Computed values

Q: What does r2SCAN give for MgAuAg (space group I4mm, tetragonal)?
A: The formation energy is -0.3 eV per atom.

Task: estimate the PBEsol result for CoRh3As4S4 (space group R3, rhombohedral).
Answer: formation energy -0.7 eV per atom

Task: estimate the PBEsol result for TaCu5 (space group C2/m, monoclinic).
Answer: formation energy 0.1 eV per atom

Q: What does PBEsol give for ordered ZrSi0.5Ge1.5 (space group C2, monoclinic)?
A: The formation energy is -0.6 eV per atom.

Task: estimate the r2SCAN result for Ti4MgSiC2 (space group P-6m2, hexagonal).
Answer: formation energy -0.7 eV per atom

Task: estimate the PBEsol result for BaCa2Pb (space group Cmcm, orthorhombic).
Answer: formation energy -0.4 eV per atom

Q: What does OFR2 give for CrFe3Te4 (space group P-43m, cubic) (remark: doubtful)?
A: The formation energy is 0.1 eV per atom.

Q: What does r2SCAN give for Pt3AgIn2 (space group P4/mmm)?
A: The formation energy is -0.3 eV per atom.